Simulation summary

crystal	system	theory	remark	E_VBM − E_vac (top side) [eV]	conduction-band minimum (CBM) measured from the upper-surface vacuum level [eV]
bilayer of WSiGeN4 (N-Ge-N-W-N-Si-N from the bottom) on WSi2N4 in AbBcBbA BcCaCcB stacking	sites lettered from the bottom, anions in capitals, strained to a common lattice	rev-vdW-DF2	not checked against measurements	-4.589	-3.409